| Crystal | Space group | System | Functional | Remark | Result |
|---|---|---|---|---|---|
| BaZrO3 | Pm-3m | cleavage on the (110) plane, cubic perovskite structure, with a stepped cut in a cell of 5.95 × 8.41 Å | HSE06 on r²SCAN geometries | not checked against measurements | relaxed work of separation W_sep for the lowest-energy structure found with r2SCAN (both surfaces combined) 2.48 J m-2 |
| cubic IrAl | #221 | decohesion between adjacent (111) planes, cleaved with a step, in-plane cell dimensions 4.23 × 7.33 Å | PBEsol on rescaled r²SCAN geometries | not checked against measurements; may be of another magnetic state | relaxed work of separation W_sep for the lowest-energy structure found with r2SCAN (both surfaces combined) 5.07 J m-2 |
| cubic Cu | #225 | (111) cleavage through a layer of substitutional Ru on Cu sites, ruthenium sheet concentration 9.04/nm², equivalent to 1 in every 2 primitive planar cells, neutral supercell, split at an interlayer distance of 2.06 Å | r2SCAN meta-GGA | not checked against measurements | relaxed cleavage energy (sum over both faces) 3.47 J m-2 |
| orthorhombic HfO₂ | #29 | decohesion between adjacent (010) planes, polar orthorhombic structure, axes b < c < a, cut between atomic planes 0.71 Å apart, with O outermost on both sides | HSE06 on r²SCAN geometries | not checked against measurements | work of cleavage into two relaxed (1×1) surfaces 3.83 J m-2 |
| MoP | P-6m2 | cleavage on the (11-20) plane, WC-type structure, cut between atomic planes 1.62 Å apart, with Mo and P outermost on both sides | r2SCAN meta-GGA | not checked against measurements; r2SCAN probably overstates the clean faces' magnetism; may depend on the slab's thickness | work of cleavage into two relaxed (1×1) surfaces 5.11 J m-2 |
| ScN | Fm-3m | cleavage on the (100) plane, cut between atomic planes 2.25 Å apart, with Sc and N outermost on both sides | HSE06 on r²SCAN geometries | not checked against measurements | work of cleavage into two relaxed (1×1) surfaces 2.61 J m-2 |
| trigonal HfSe₂ | #164 | decohesion between adjacent (0001) planes, 1T polytype, cleaved between atomic planes 3.10 Å apart, Se-terminated on both sides | optB88-vdW on rescaled r²SCAN+rVV10 geometries | not checked against measurements | work of cleavage into two relaxed (1×1) surfaces 0.332 J m-2; unrelaxed cleavage energy (total for both faces) 0.332 J m-2; peak traction for rigid separation, estimated at the r2SCAN+rVV10 peak opening 1.45 GPa |
| cubic Ir | #225 | (111) cleavage through a layer of substitutional Cd on Ir sites, cadmium sheet concentration 3.91/nm², equivalent to 1 in every 4 primitive planar cells, neutral supercell, split at an interlayer distance of 2.22 Å | RPBE on rescaled r²SCAN geometries | not checked against measurements | relaxed cleavage energy (sum over both faces) 3.21 J m-2 |